Compound  Case  Method  Remark  Result
bare MgO(100)  reaction WF6 → WF5* + F* (dissociative adsorption), 1.41 nm² cell  HSE06-D3(BJ)//r2SCAN+rVV10  not checked against measurements  binding energy before reaction (negative if bound) -2.35 eV; E(product) − E(separated reactants) -3.33 eV; energy of reaction from isolated reactants to product, at the best site identified -3.84 eV
hydrogen-passivated germanium (111) surface  reaction SiH3CH3(g) + H* → SiH2CH3* + H2(g) (exchange with a surface group; the two bonds swap partners) at a surface Ge atom, 1.25 nm² surface cell  r2SCAN+rVV10  not checked against measurements  binding energy before reaction (negative if bound) -0.17 eV; reaction energy from separated reactants to separated products -0.34 eV; ΔE$_{rxn}$ from the separated reactants to the adsorbed products, prior to desorption -0.36 eV; desorption energy of the gas-phase product 0.03 eV